Computed values

| Crystal | Case | Functional | Remark | Result |
|---|---|---|---|---|
| substrate-free HfO2 film with a thickness of 8 cation layers, cut parallel to the (101) plane of the polar Pca21 crystal | c as the polar axis, uptake of 5 H2O per surface in a 36 Å² cell | r2SCAN+rVV10 | not checked against measurements; it may have no barrier to the lower form; some molecules are loosely bound and turn easily; sensitive to the arrangement of H; only metastable; the k-mesh can miss a band edge | electron affinity of the P+ face measured from the bulk E_C 0.97 eV; EA (bulk band edge, negative polar face) 4.00 eV |
| substrate-free Hf0.5Zr0.5O2 film with a thickness of 8 cation layers, cut parallel to the (110) plane of the polar Pca21 crystal | clean slab, c as the polar axis, Hf layers alternating with Zr layers | one-shot HSE06 on r2SCAN+rVV10 orbitals and geometries | not checked against measurements; the k-mesh can miss a band edge | χ (bulk CBM, two-surface average) 1.08 eV |